gaseous SiHBr3, name: tribromosilane by binary-encounter-Bethe (BEB) theory on G0W0 levels//ωB97X-D3(BJ) (remark: not checked against measurements) → rate coefficient for ionization by electron impact (Maxwell–Boltzmann distribution, k_BT_e = 2 eV) 4e-16 m³/s, rate coefficient for ionization by electron impact (Maxwell–Boltzmann distribution, k_BT_e = 3 eV) 3.7e-15 m³/s, rate coefficient for ionization by electron impact (Maxwell–Boltzmann distribution, k_BT_e = 5 eV) 2.5e-14 m³/s, rate coefficient for ionization by electron impact (Maxwell–Boltzmann distribution, k_BT_e = 10 eV) 1.2e-13 m³/s